DFT results

CsVSSe<sub>2</sub> (010) surface in P-1, 6.6 Å film | r²SCAN+rVV10 | maximum local spin moment 0.009 μB
SrPuO4 in R-3m, (11-20) surface, 7.8 Å film | DFT (PBEsol) | maximum local spin moment 2.397 μB
Cu<sub>2</sub>Ge<sub>3</sub>O<sub>8</sub> (100) surface in C2/m, 4.8 Å film | DFT (r2SCAN) (remark: not the ground state) | maximum local spin moment 0.653 μB
K<sub>2</sub>AuCoO<sub>4</sub> in Pm | SOGGA11 | maximum local spin moment 1.514 μB